DFT results

crystal  symmetry  system  method  remark  mean size of an atom's magnetic moment [μB]  largest size of an atom's magnetic moment [μB]
Co  P6$_{3}$/mmc  silicon atoms randomly occupying cobalt lattice sites, 12.0 defects per 100 lattice sites, initialized ferromagnetically  r²SCAN on PBEsol geometries  this functional tends to overestimate metals' moments  1.44  1.83